Calculated properties

Compound, Symmetry, Case, Theory, Work function [eV]
Ag3Sb, Pmmn, "(100) surface, 12.0 Å film", PBEsol, 4.52